First-principles data

SrCu7O12 (Im-3) by DFT (r2SCAN) -> calculated band gap 0.00 eV
orthorhombic InSnBi (Pnma), (102) slab by r2SCAN+rVV10 -> surface energy 0.44 J/m²